First-principles data

Task: estimate the r²SCAN result for a Mo-for-Al substitution in α-aluminum oxide (R-3c) (net spin moment: 3 μB for charge 0, 2 μB for charge -1).
Answer: configuration-coordinate difference ΔQ between the q = 0 and q = -1 equilibrium geometries 1.38 amu^½ Å and largest single-atom relaxation between charge states 0 and -1 0.10 Å

Task: estimate the PBEsol on HSE06 geometries result for Au on Ge's site in rutile GeO2 (P42/mnm) (charge 0, spin 1/2, about C2h symmetry, nucleus: O with 2 Ge at 1.82 to 1.84 Å and 1 Au at 2.10 Å, 2.1 Å from the atom with the most spin, mean of 2 alike).
Answer: ¹⁷O isotropic hyperfine coupling constant -83.6 MHz, A<sub>dip</sub>(¹⁷O) (A∥ = A<sub>iso</sub> + 2A_dip) -31.0 MHz, ¹⁷O quadrupolar coupling constant C<sub>Q</sub> 8.42 MHz and spin-up minus spin-down electron count in the atom's Voronoi cell 0.188 electrons

Task: estimate the r²SCAN result for an O atom (bonded to 4 In; 3.23 Å from the defect) at an O vacancy with one H 2.1 Å away (charge -1; as H on metal; the missing O was bonded to 2 In and 1 Ga; the metals nearest to the vacant site are Ga at 1.6 Å, In at 2.0 Å, In at 2.2 Å, In at 3.7 Å and Ga at 3.7 Å) in In-Ga-O in the amorphous phase (In:Ga at. ratio 1:1) (remark: such values missed their lab check; a learned potential made the glass; it may ionize in a larger cell; metals trap two of the electrons, and in HSE06 such forms are almost never as stable as charge +1).
Answer: ¹⁷O QCC (C_Q) -1.71 MHz and EFG asymmetry parameter η 0.49

Task: estimate the r2SCAN+rVV10//rev-vdW-DF2 result for the N<sub>2</sub>O* → NO* + N* step on the (111) facet of Ir precovered with 1.9 hfac per nm² (1.61 nm² cell, hfac: hexafluoroacetylacetonate) (remark: the same calculation in rev-vdW-DF2 missed its lab check on clean surfaces' barriers; the barrier may be far too high, as the top wasn't joined to the reactant; no saddle, as the path falls straight to the products).
Answer: energy of the highest point on the proposed path relative to the adsorbed reactant 0.48 eV, peak energy of the proposed pathway relative to the adsorbed products at infinite separation 1.70 eV and E<sub>a</sub>,app along the proposed path (gas-phase reactant as reference) -0.25 eV

Q: What does r2SCAN+rVV10 give for o-HfO<sub>2</sub> (Pca2_1) anion-doped with S on 1.56% of the anion sublattice (σ = 0, Hf<sub>32</sub>O<sub>63</sub>S cell, uniform +P → tetragonal → −P switching) (remark: the tetragonal structure is no minimum here, so the path may pass by others)?
A: The mean anion displacement relative to the cations is 0.600 Å and the anion effective charge Z<sub>eff</sub> averaged over its displacement is -1.94 e.

Q: What does HSE06 on r2SCAN geometries give for a Zn atom (bonded to 4 O; 3.64 Å from the defect) at interstitial H (charge -1; as H on metal; nearest metals Zn at 1.6 Å, Zn at 1.7 Å, Ga at 2.8 Å, Ga at 3.3 Å and Zn at 3.4 Å) in Ga-Zn-O in the amorphous phase (Ga:Zn at. ratio 1:1) (remark: such values missed their lab check; a learned potential made the glass; usually not the lowest form at this charge; includes a lasting rearrangement of the glass)?
A: The ⁶⁷Zn quadrupole coupling constant (C_Q) is 20.5 MHz.

Task: estimate the ωB97M-V//ωB97X-D3(BJ) result for the gas-phase dissociative electron attachment e⁻ + VHEt3 → VEt3⁻ (rearranged) + H (remark: not checked against measurements).
Answer: thermodynamic threshold (T = 0 K) 1.25 eV

Q: What does GGA-PBEsol give for grain boundary diffusion of N along the Σ5 (310)[001] symmetric tilt grain boundary in fcc Cu (remark: the same calculation in r2SCAN missed its lab check)?
A: The Q along [001] (formation + migration) is 0.61 eV, the Q along [1-30] (formation + migration) is 0.99 eV, the change in diffusion activation energy from bulk to boundary (direction of lowest activation energy) is -0.47 eV and the Q<sub>gb</sub> − Q<sub>v</sub> + E<sub>seg</sub> (minimum over directions, E<sub>seg</sub> < 0 for segregation) is -1.35 eV.

Q: What does collision-limit rate theory on ωB97M-V//ωB97X-D3(BJ) give for the gas-phase protolysis ScCl3 + CH3OH → Sc(CH3O)Cl2 + HCl (remark: this method missed its lab check on rates; no saddle was found, and the real rate may be far lower; the pair may be trapped as a complex)?
A: The log10 k<sub>∞</sub> at 100 °C (upper limit, k<sub>∞</sub> in cm³ molecule⁻¹ s⁻¹) is -10.8, the log10 k<sub>∞</sub> at 200 °C (upper limit, k<sub>∞</sub> in cm³ molecule⁻¹ s⁻¹) is -10.6, the log10 k<sub>∞</sub> at 300 °C (upper limit, k<sub>∞</sub> in cm³ molecule⁻¹ s⁻¹) is -10.4 and the log10 k<sub>∞</sub> at 400 °C (upper limit, k<sub>∞</sub> in cm³ molecule⁻¹ s⁻¹) is -10.3.

Q: What does PBEsol + Landauer transport give for Co substituted for Si at the (113) twin boundary in TiSi<sub>2</sub> (C54 structure) (areal solute density 2.79 atoms/nm², lattice parameters ordered a < b < c) (remark: the same calculation in r2SCAN missed its lab check on pure metals' clean boundaries; the solute changed the boundary's structure; may not be converged)?
A: The increase in resistance-area product over the clean boundary is -0.010 fΩ m², the RA product is 1.65 fΩ m², the mean reflection coefficient for electrons is 49.7 % and the Landauer G/A is 0.3020 ×10¹⁵ S/m².

Task: estimate the r2SCAN molecular dynamics result for the recoil ejection of AlF from the surface of initially bare Al(100), then modified (added F: 3.1 per nm²) (kick along the outward normal to the group AlF as a whole with ligands that it shared with its neighbours, which has 7 Al-Al and 1 F-Al bonds to the surface and whose Al lies 3.82 Å below the highest atom, 1.27 nm² cell at 0 K, one trajectory after a recoil of 5.907 eV, the departing fragment being the kicked atoms with any ligands that hung on them, less any that have broken away).
Answer: kinetic energy associated with the fragment's normal velocity at 155.12 fs 0.33 eV, kinetic energy associated with the fragment's normal velocity at 194.35 fs 0.48 eV, kinetic energy associated with the fragment's normal velocity at 249.92 fs 0.09 eV, kinetic energy associated with the fragment's normal velocity at 312 fs 0.44 eV and kinetic energy associated with the fragment's normal velocity at 347.32 fs 0.18 eV

Q: What does optB86b-vdW on r2SCAN geometries give for a Zn-for-O substitution in iridium dioxide (IrO<sub>2</sub>) (P4<sub>2</sub>/mnm) (Δμ<sub>i</sub> ≤ 0 and vacancy E<sub>f</sub> ≥ 0 as the only bounds on the rich limits, no limits from other compounds) (remark: not checked against measurements)?
A: The dissolution energy of Zn from bulk Zn (Ir-rich) is 3.01 eV and the dissolution energy of Zn from bulk Zn (O-rich) is 4.43 eV.

Task: estimate the r²SCAN result for an O vacancy with added H near the interface of amorphous SiO2 on amorphous InGaZnO4 (5.6 Å into the amorphous SiO2 from interface 2) (remark: one site in one model; not checked against measurements).
Answer: E<sub>b</sub> (positive if bound) vs. interstitial H 4.1 Å into amorphous SiO<sub>2</sub>, E<sub>F</sub> at the conduction band minimum of amorphous InGaZnO<sub>4</sub> 0.08 eV

Q: What does rev-vdW-DF2 give for Si-terminated HfSi(210) (lattice constants b < c < a) with adsorbed SiI<sub>3</sub>OCH<sub>3</sub> (remark: this method missed its lab check on binding energies; an adsorbate has partly split; some starts fell apart, so it may be short-lived)?
A: The harmonic free energy of adsorption at 10 Pa and 200 °C is -1.36 eV, the harmonic free energy of adsorption at 10 Pa and 300 °C is -1.09 eV and the harmonic free energy of adsorption at 10 Pa and 400 °C is -0.84 eV.

Q: What does r2SCAN+rVV10 give for zinc blende GaN with Be on 16.7% of the cation sites and Ge on 16.7% of the cation sites (stress-free, one quasi-random Ga32Be8Ge8N48 cell)?
A: The effective coordination of Ga atoms is 4.0, the mean bond length around Ga is 1.936 Å, the effective coordination of Ge atoms is 4.0, the mean bond length around Ge is 1.870 Å, the effective coordination of Be atoms is 3.9 and the mean bond length around Be is 1.798 Å.

Q: What does TASK on r2SCAN geometries give for GaAlAs2 (P-4m2) with Mg on 12.5% of the Ga sites (1.4×10²¹ cm⁻³) (ordered alloy, periodic array of neutral dopants, at the undoped r2SCAN lattice, no spin-orbit coupling) (remark: not checked against measurements)?
A: The ΔE<sub>V</sub> on doping (host-core aligned) is 0.084 eV, the valence-band-edge spectral weight after doping is 96 %, the fraction of the valence band edge state on magnesium is 0.7 %, the doping-induced conduction band edge shift (aligned at the host cores) is 0.235 eV, the retained spectral weight at the conduction band minimum (CBM) is 85 % and the Mg character of the CBM is 0.4 %.

Q: What does rev-vdW-DF2 give for an ordered monolayer of the phosphonic acid C4H11O3P (R-PO(OH)2 → RPO3H* + ½ H2, R = butyl) on bare Nb(110) substrate (5.21 molecules/nm², 2 per cell) (remark: not checked against measurements)?
A: The ΔE<sub>rxn</sub> per molecule (vs uncoated surface + gas, negative if favourable) is -3.19 eV, the areal reaction energy ΔE/A (uncoated surface and gas as reference, ΔE < 0 favorable) is -16.6 eV/nm² and the work function of the bare surface is 4.69 eV.

Q: What does transition-state theory on RPBE with PBEsol's prefactor give for a lone Ru adatom at an A step (square microfacet) of Ru(0001), with Ni at every third step-edge site (remark: the same calculation in r2SCAN+rVV10 missed its lab check on barriers; functionals disagree on its spin; the added element's arrangement is assumed)?
A: The edge-diffusion jump rate per path along the base of the step at 25 °C is 1.7e-10 s⁻¹, the edge-diffusion jump rate per path along the base of the step at 100 °C is 6.3e-06 s⁻¹, the edge-diffusion jump rate per path along the base of the step at 250 °C is 1.0 s⁻¹ and the edge-diffusion jump rate per path along the base of the step at 400 °C is 770 s⁻¹.

Task: estimate the r²SCAN result for a Ga atom (neighbours O at 1.82, 1.84 and 1.91 Å; H at 1.60 Å; nearest metal Ga at 2.68 Å; 1.6 Å from the defect) at an O vacancy with two H 3.4 and 5.8 Å away (charge +2; as one H on metal and a hydroxyl; the missing O was bonded to 2 Ga and 1 Zn; the metals nearest to the vacant site are Ga at 1.7 Å, Ga at 2.0 Å, Zn at 2.2 Å, Ga at 3.3 Å and Zn at 3.4 Å) in amorphous Ga-Zn oxide (Ga:Zn = 2:1) (remark: not checked against measurements; a learned potential made the glass; includes a lasting rearrangement of the glass; without the cell's charged background, about 0.2 eV higher per unit of positive charge; with the core hole its sign may differ).
Answer: initial-state Ga 1s binding energy relative to the average for gallium in the defect-free film 0.25 eV and initial-state contribution to the Ga 1s binding energy shift, referenced to the same atom with no defect present -0.17 eV

Q: What does HSE give for a vacancy–Nb defect pair (V<sub>O</sub>–Nb<sub>Hf</sub>) in m-hafnia (charge -3, spin 1, on the O site with 3 Hf at a mean 2.08 Å, about C1 symmetry, nucleus: Hf with 7 O at 2.04 to 2.26 Å, 3.85 Å from the atom with the most spin) (remark: hardly checked against measurements for such a metal; the ground state is unsure; the isotropic part lacks core polarization)?
A: The smallest-magnitude principal value of the ¹⁷⁷Hf hyperfine tensor is 4.43 MHz, the hafnium-177 hyperfine interaction tensor eigenvalue with the middle absolute value is 4.63 MHz and the principal component of A(¹⁷⁷Hf) with the largest absolute value is 5.17 MHz.

Q: What does PBEsol on HSE06 geometries give for a Be–B defect pair (Be<sub>Ga</sub>–B<sub>Ga</sub>) in gallium(III) nitride (GaN) (charge 0, spin 1/2, about Cs symmetry, nucleus: Ga with 4 N at 1.92 to 2.01 Å, 2.01 Å from the atom with the most spin, mean of 2 alike) (remark: the isotropic part lacks core polarization)?
A: The isotropic hyperfine parameter a(⁶⁹Ga) is -76.2 MHz and the anisotropic part (A∥ − a<sub>iso</sub>)/2 of the ⁶⁹Ga hyperfine interaction is -1.29 MHz.

Q: What does r²SCAN give for a W-for-Si substitution in 3C-silicon carbide (net spin moment: 0 μB for charge +2, 1 μB for charge +1) (remark: this method missed its lab check)?
A: The (2+/+) level relative to the valence band maximum is 0.82 eV and the (2+/+) level's depth below the conduction band minimum is 0.90 eV.

Q: What does r²SCAN give for V_O + F near the interface of a-La<sub>2</sub>O<sub>3</sub> on a-SiO<sub>2</sub> (depth in a-SiO<sub>2</sub> = 0.3 Å, relative to interface 1) (remark: one site in one model; not checked against measurements)?
A: The E<sub>bind</sub> of F (isolated-atom reference, positive = stable against loss of the atom), same charge +1 with and without the atom is 7.08 eV, the E<sub>bind</sub> of F (isolated-atom reference, positive = stable against loss of the atom), same charge 0 with and without the atom is 4.94 eV, the E<sub>b</sub>(F) at E<sub>F</sub> = E<sub>V</sub> of a-La<sub>2</sub>O<sub>3</sub> (vs. free F atom, E<sub>b</sub> > 0 means bound) is 5.09 eV and the energy released on binding a free F atom, with the Fermi level at mid-gap of amorphous La<sub>2</sub>O<sub>3</sub> is 6.81 eV.

Task: estimate the RPBE on rescaled rev-vdW-DF2 geometries result for H in place of one Ru atom 4.2 Å below the Ru/Si-terminated CsCl-type RuSi(110) surface (H sits at the side of the vacancy, whose formation is included) (remark: the same calculation in rev-vdW-DF2 missed its lab check on pure metals).
Answer: substitution energy of H for Ru, H from gaseous ½ H<sub>2</sub>, Ru returned to solid Ru 2.85 eV